RPBE//r2SCAN+rVV10 run on HfF₄(100) with one added HfF₄ unit, reaction HfI3* + F* + HI(g) → HfI4* + HF(g) at the added Hf atom (originally bonded to 6 F), 1.52 nm² cell (remark: not checked against measurements) finished: reaction energy of the ligand's uptake = 0.31 eV
RPBE//r2SCAN+rVV10 run on NiCl₂(10-14) with one added NiCl₂ unit, reaction Ni* + NMe3(g) → Ni(NMe3)* at the added Ni atom (originally bonded to 4 Cl), 1.44 nm² cell (remark: not checked against measurements; its electronic state is in doubt) finished: reaction energy of the ligand's uptake = -0.89 eV